Simulation summary

DFT-r2SCAN gives the intermetallic Ca3Mg4 (110) surface (space group I4/mmm) (t_film = 7.9 Å) (remark: doubtful) a DOS within ~0.2 eV of E_F of 0.766 states/eV per atom.

WC predicts that a (010) slab of hafnium tantalum molybdenum carbide (HfTa2MoC4) (space group C2/m) (t_film = 4.7 Å) has a calculated VBM–CBM gap of 0.00 eV.

HISS predicts that KGeF2Cl (space group P21/m) has a calculated VBM–CBM gap of 5.14 eV.

DFT-PBEsol gives the (0001) surface of Au2Ga2Sb (space group P63/mmc) (12.8 Å film) an E_vac − E_F of 4.31 eV.